crystal	symmetry	system	theory	remark	result
monoclinic In3Ti4Hf2	C2/m	neutral Hf-on-In antisite defect (Hf_{In}) (next to 4 Hf, 2 In and 6 Ti), 27-atom cell	r2SCAN	-	average outward displacement of the defect's nearest neighbors -0.010 Å; maximum change in position of a host atom 0.077 Å
tetragonal BiCu2LaO2Se2	P4mm	S at the Se position (S_{Se}) (site 2 of 2), 1 in 8	mBEEF	-	calculated max. energy gap near E_F 0.458 eV; calculated HOMO-LUMO energy gap ΔE_HL 0.458 eV
ZnHfN2	R-3m	(11-20) surface, 8.3 Å film	HSE06	-	calculated E_g 2.37 eV
monoclinic Zn2Cd2MgO5	Cm	-	HSE06	-	calculated max. energy gap near E_F 1.922 eV; calculated HOMO-LUMO energy gap ΔE_HL 1.922 eV
tetragonal Ni2MoSi2	P4/mbm	-	MACE-MPA-0 (machine-learned potential)	-	E_f -0.39 eV atom⁻¹
murdochite-type MnMg6O8	-	-	r2SCAN	-	highest spin moment of any atom 2.676 Bohr magnetons
tetragonal Zr5Sc4(110) surface	I4/mmm	13.5 Å film	HISS	-	electron work function 2.89 eV
tetragonal Ga2CuPtCa(100) surface	P4/nmm	6.4 Å film	HSE06	doubtful: it includes the strain energy of another functional's geometry	E_surf 1.05 J/m²
CsMg4Bi3	P4/mmm	neutral O interstitial, 32-atom cell	GW (G0W0@r2SCAN)	-	calculated max. energy gap near E_F 0.654 eV; calculated HOMO-LUMO energy gap ΔE_HL 0.654 eV
tetragonal AgPt5Si	P4/mmm	neutral H in an interstitial position (H_{i}), 28-atom cell, from the pure elements	HSE06	doubtful: it includes the strain energy of another functional's geometry	formation enthalpy 0.05 eV
orthorhombic Ni2SrBa3H8	Amm2	-	PET-OMat-S (machine-learned potential)	-	E_f -0.36 eV atom⁻¹
trigonal Sb2Te3	P-3m1	-	rVV10	doubtful: the gap is so narrow that the bands may be crossed or inverted	calculated direct gap E_g,dir 0.130 eV
Cu2MoCl6	R3	sheet, 1 layer	HSE06+D3(BJ)	doubtful	calculated E_g 0.78 eV
Ba3Tb2O5Cl2	I4/mmm	-	PBEsol+SOC	doubtful	highest spin moment of any atom 5.733 Bohr magnetons; maximum absolute local orbital moment 1.168 Bohr magnetons
monoclinic AuPd5(100) surface	C2/m	11.3 Å film	HSE12	doubtful: it includes the strain energy of another functional's geometry	E_surf 1.24 J/m²
hexagonal Rh3Ta(0001) surface	P6_3/mmc	8.8 Å film	PBEsol+DMFT	-	largest paramagnetic-state d-shell local moment at long times 0.151 Bohr magnetons; maximum short-time (τ = 0) d-shell moment 1.273 Bohr magnetons; mass enhancement m*/m 1.150
monoclinic FeNaGe2O6	C2/c	neutral vacant O site (Va_{O}) (2-fold site), 40-atom cell	r2SCAN+rVV10	not the ground state	total spin magnetic moment of the cell 20 Bohr magnetons; highest spin moment of any atom 4.050 Bohr magnetons
orthorhombic Cs2Sb(010) surface	Pnma	9.5 Å film	r2SCAN	-	E_surf 0.26 J/m²
trigonal CoS	P-3m1	Ni at the Co position (Ni_{Co}), 1 in 18	r2SCAN	-	N(E) within ~0.4 eV of E_F 0.609 states/eV per atom
monoclinic SnNi3Sc2Ge	Pm	-	MACE-MPA-0 (machine-learned potential)	-	E_f -0.62 eV atom⁻¹
hexagonal WTaSe4	P-6m2	neutral vacant Ta site (Va_{Ta}), 24-atom cell	r2SCAN+rVV10	-	N(E) within ~0.4 eV of E_F 0.267 states/eV per atom
trigonal Hg4Cd2S5Te	P3	-	r2SCAN	doubtful: the gap is so narrow that the bands may be inverted	directionally averaged hole effective mass (harmonic mean) 0.107 m_e
monoclinic NbTaS4	P2/m	-	rVV10	-	N(E) within ~0.4 eV of E_F 0.525 states/eV per atom; mixing enthalpy with respect to R-3m TaS2 and R-3m NbS2 -3.053 meV atom⁻¹
PdSnS	Pca21	(010) surface, 18.3 Å film	HSE06	-	electron work function 4.03 eV